Simulation summary

With r²SCAN on HSE06 geometries, we obtain for a V(Zr) center in monoclinic ZrO2 (P21/c, #14) (charge -1, spin 1/2, about C1 symmetry, nucleus: Zr with 7 O at 2.04 to 2.39 Å, 3.34 Å from the atom with the most spin) (remark: the state is in doubt; the isotropic part lacks core polarization; in a test radical the isotropic part was over 25% off the all-electron value) a ⁹¹Zr dipolar hyperfine term T (A∥ = a_iso + 2T) of -0.20 MHz.